crystal	symmetry	measured	functional	result
rhombohedral ordered Mg0.5Cd0.5O	#166	-	derived from the RPA on formation and cohesion (on r2SCAN's orbitals)	RPA formation energy per O atom -4.21 eV
orthorhombic Cu2SrF6	#31	-	r2SCAN meta-GGA	atomic volume 14.0 Å³ per atom
orthorhombic NiFe	#51	-	r2SCAN with spin-orbit coupling, self-consistent	MCA constant K from self-consistent r2SCAN calculations 0.61 MJ/m³; self-consistent r2SCAN magnetic anisotropy energy per magnetic atom 0.043 meV
monoclinic B2O3	#9	B2O3 (amorphous): density = 1.8 g/cm³; B2O3 (phase not stated): cohesive energy = 6.18 eV per atom	r2SCAN meta-GGA	mass per unit volume 3.17 g/cm³; formation energy ΔEcp relative to the most competing phases 51 meV per atom; energy of cohesion 6.67 eV per atom